| Formula | Space group | Case | Theory | Highest principal refractive index at 450 nm |
|---|---|---|---|---|
| double perovskite WMgCa2O6 | - | - | r2SCAN with the gap of HSE06, with independent particles | 2.16 |
| TaBO4 | I4_1/amd | gap: own, wavelength: 450, height: 90 | r2SCAN+rVV10, with independent particles | 2.34 |
| GaScO3 | C2/m | - | r2SCAN with the gap of HSE06, with independent particles | 1.98 |
| Bi2InTaO7 | Imma | gap: G0W0, wavelength: 450, height: 90 | r2SCAN with the gap of G0W0@r2SCAN, with independent particles | 2.56 |
| InPbIO6 | P312 | - | r2SCAN with the gap of HSE06, with independent particles | 2.17 |
| Ta2Bi2BaO9 | I4/mmm | - | r2SCAN with the gap of HSE06, with independent particles | 2.41 |
| NaBi5Ta4O18 | Cm | - | r2SCAN with the gap of HSE06, with independent particles | 2.41 |